Simulation summary

amorphous In-Ga-Zn oxide (In:Ga:Zn = 2:1:1), O atom (bonded to 3 In and 1 Ga; 3.26 Å from the defect) at an O vacancy holding two H (charge +2; as one H on metal and a hydroxyl; the missing O was bonded to 3 In; nearest metals In at 1.9 Å, In at 2.1 Å, In at 2.3 Å, In at 3.1 Å and Ga at 3.3 Å) | LAK on r2SCAN geometries (remark: such values missed their lab check; a learned potential made the glass) | quadrupole coupling C_Q of ¹⁷O: -2.08 MHz
PF3* on Ir(111) | RPBE//rev-vdW-DF2 (remark: the same calculation in rev-vdW-DF2 missed its lab check) | adsorption energy (negative if bound): -1.33 eV | formation energy (against HF(g), PH3(g) and H2(g)): -2.35 eV
*AlCl2 + *CoCl2 → *AlCl3 + *CoCl on the mixed Al/Co-terminated CoAl(110) surface | r2SCAN+rVV10//rev-vdW-DF2 (remark: the same calculation in rev-vdW-DF2 missed its lab check; the energy of spin polarization is rev-vdW-DF2's; the program warned about an electronic state; may be too high, as its change with spin is borrowed; only an estimate, as no saddle converged; the slab's lower magnetic state isn't used) | activation barrier from the separately adsorbed reactants: 0.47 eV
RhAl in Pm-3m, Mg on Rh's site | DFT-r2SCAN (remark: not checked against measurements) | formation energy relative to that of Mg's most stable site (extreme Rh-rich limit, where a native defect costs no energy): 4.12 eV | formation energy relative to that of Mg's most stable site (extreme Al-rich limit, where a native defect costs no energy): 0.85 eV | formation energy relative to that of Mg's most stable site (chemical potentials midway between their two extremes): 2.48 eV
C(CCH2)CHCH(O)CHCHCH ring adsorbed on Mo(111) | r2SCAN+rVV10//rev-vdW-DF2 (remark: the same calculation in rev-vdW-DF2 missed its lab check) | formation energy (against CH4(g), H2O(g) and H2(g)): 7.15 eV
Si(100)-(2×1), with one Cl on each dimer atom, one impact of a neutral 5 eV H atom, incident along the normal, on a line that passes 1.91 Å from Si 1.2 Å below the top and 0.14 Å from Si 2.5 Å below the top, slab at 0 K, at the moment of the greatest force on the projectile | r2SCAN+rVV10 on r2SCAN geometries (remark: not checked against measurements; one trajectory, not a mean) | potential energy (relative to the slab at rest and the projectile far away): 4.75 eV
MoO2Cl2 on Si0.5Ge0.5(100) with mixed Si–Ge dimers, OH on the Si end and H on the Ge end, on alternate sides of the row, coverage 0.82 per nm², intact | ωB97M-V//r2SCAN+rVV10 (remark: not checked against measurements; one random arrangement of the alloy; at best metastable, as a reacted form is lower in r2SCAN+rVV10) | adsorption energy (negative if bound): -0.98 eV
polar orthorhombic (Pca21) ZrO2 with Ti on 6.25% of the cation sites, stress-free, one quasi-random Zr30Ti2O64 cell | r2SCAN+rVV10 | effective coordination number of Ti: 5.7 | mean bond length of Ti: 2.005 Å | effective coordination number of Zr: 6.7 | mean bond length of Zr: 2.143 Å | effective coordination number of O: 3.4 | mean bond length of O: 2.131 Å